Task: estimate the r²SCAN result for an O vacancy with added H near the interface of amorphous Al2O3 on amorphous InGaZnO4 (0.2 Å into the amorphous InGaZnO4 from interface 1) (remark: one site in one model; a lower structure may be missing; the passivant doesn't stay bonded at the defect; its depth differs with its charge; not checked against measurements).
Answer: passivation reaction energy at the midgap Fermi level of amorphous InGaZnO4, chemical potential set by H2 molecules (negative if exothermic) -1.45 eV